First-principles data

B2GP-PLYP-D3(BJ)//ωB97X-D3(BJ) run on Te⁻ production from gas-phase TeBr by electron attachment with Br atom loss (remark: not checked against measurements) finished: 0 K thermochemical threshold energy = 0.34 eV
PBE0-D3(BJ)//ωB97X-D3(BJ) run on the gas-phase dissociative ionization e⁻ + ZnCl(NSi2H6) → ZnCl + NSi2H6⁺ (rearranged) + 2 e⁻ (remark: not checked against measurements) finished: 0 K thermochemical threshold energy = 9.57 eV